Q: What does r²SCAN+rVV10 give for a top Cu atom (originally bonded to 4 Cl) carrying 1 THF on CuCl2(001) (1.67 nm² cell) (remark: a lower magnetic state may exist; a state may be metastable)?
A: The Bader charge of the Cu atom is 1.07 e, the Q_Bader(ligands, total) is 0.13 e, the Δz of the Cu atom (positive outward) is 1.44 Å, the minimum Cu-surface bond length is 2.26 Å and the number of bonds still linking the Cu atom to the surface is 4.